TASK on r2SCAN geometries gives Ga-doped 3C-SiC (F-43m) with 6.25% of the C sites substituted (3.0×10²¹ cm⁻³) (without spin-orbit coupling, periodic arrangement of neutral dopant atoms, undoped bulk r2SCAN cell dimensions) (remark: not checked against measurements; its carriers are neither clearly free nor bound; the valence band edge is ill-defined) an energy shift on doping of the lowest component of the split valence band maximum in the majority-spin channel of -0.566 eV, a spectral weight of the lowest component of the split valence band maximum in the majority-spin channel of 59 %, a ΔE on doping, 2nd-lowest split VBM level (majority spin) of 1.461 eV and a spectral weight of the second-lowest-energy component of the split valence band maximum in the majority-spin channel of 35 %.
r²SCAN predicts that GaN (space group P63mc) doped with 2.7×10²¹ cm⁻³ Si (6.25% of the N sublattice) (without spin-orbit coupling, periodic arrangement of neutral dopant atoms, undoped bulk r2SCAN cell dimensions) (remark: not checked against measurements; the valence band edge is ill-defined) has an energy shift on doping of the lowest component of the split valence band maximum in the majority-spin channel of -0.156 eV, a spectral weight of the lowest component of the split valence band maximum in the majority-spin channel of 65 %, a ΔE on doping, 2nd-lowest split VBM level (majority spin) of 1.756 eV and a spectral weight of the second-lowest-energy component of the split valence band maximum in the majority-spin channel of 21 %.